At the r²SCAN level, undissociated screw dislocation with interstitial N at its core, in Si (space group Fd-3m) (Burgers vector 1/2⟨110⟩, line along ⟨110⟩, core structure: glide set, reconstructed with a double period, one defect per 15.4 Å of line) (remark: not checked against measurements) shows a 0/-1 charge-state transition energy at the dislocation core, referenced to the bulk valence band edge of 0.51 eV, a +1/0 charge-state transition energy in the bulk crystal, away from the dislocation, referenced to the bulk valence band edge of 0.24 eV and a 0/-1 charge-state transition energy in the bulk crystal, away from the dislocation, referenced to the bulk valence band edge of 0.57 eV.
At the r²SCAN level, the V_Si defect at the basal 90° Shockley partial dislocation with Si core in SiC (space group P6$_{3}$mc) (4H polytype, Burgers vector 1/3⟨1-100⟩, line along ⟨11-20⟩, glide plane (0001), core structure: glide set, with the single-period reconstruction, one defect per 12.3 Å of line) (remark: not checked against measurements; a neighbour fills the vacancy at the core or in the bulk) shows a -2/-3 charge-state transition energy in the bulk crystal, away from the dislocation, referenced to the bulk valence band edge of 2.33 eV.
At the HSE06 on r²SCAN geometries level, C on Ga's site at the As core of the 90° Shockley partial in GaAs (space group F-43m) (Burgers vector 1/6⟨112⟩, line along ⟨110⟩, glide plane (111), core structure: glide set, with the double-period reconstruction, one defect per 16.0 Å of line) (remark: not checked against measurements; includes the potential of a charged line, which depends on the cell) shows a +1/-1 charge-state transition energy at the dislocation core, referenced to the bulk valence band edge of 0.53 eV and a -1/-3 charge-state transition energy at the dislocation core, referenced to the bulk valence band edge of 0.74 eV.
According to HSE06 on r²SCAN geometries, the vacancy on the Ga sublattice near the core of the pure-screw threading dislocation with b = [0001] in GaN (space group P6$_{3}$mc) (b = [0001], line direction [0001], lowest-energy core found, one defect every 10.4 Å along the line) (remark: not checked against measurements) has a -1/-2 charge-state transition energy in the bulk crystal, away from the dislocation, referenced to the bulk valence band edge of 1.78 eV and a -2/-3 charge-state transition energy in the bulk crystal, away from the dislocation, referenced to the bulk valence band edge of 2.27 eV.
According to r²SCAN, a vacancy on the N site at an a+c threading mixed dislocation (TMD) in AlN (space group P6$_{3}$mc) (slip vector 1/3⟨11-23⟩, slip plane (1-100), line sense [0001], minimum-energy core found, single defect in a cell 10.0 Å long along the line) (remark: not checked against measurements) has a +3/+2 charge-state transition energy at the dislocation core, referenced to the bulk valence band edge of 1.34 eV, a +2/+1 charge-state transition energy at the dislocation core, referenced to the bulk valence band edge of 1.51 eV, a +1/-1 charge-state transition energy at the dislocation core, referenced to the bulk valence band edge of 2.98 eV, a -1/-2 charge-state transition energy at the dislocation core, referenced to the bulk valence band edge of 3.32 eV, a -2/-3 charge-state transition energy at the dislocation core, referenced to the bulk valence band edge of 3.47 eV and a +3/+2 charge-state transition energy in the bulk crystal, away from the dislocation, referenced to the bulk valence band edge of 0.15 eV.